First-principles data

When cubic Rn (space group Im3̄m, cubic) is calculated with LDA+SOC, the V/N is 55.8 Å³ per atom.
When monoclinic Ga₂AlAsSe₃ (space group Cm, monoclinic) is calculated with DFT-PBEsol, the V/N is 24.1 Å³ per atom.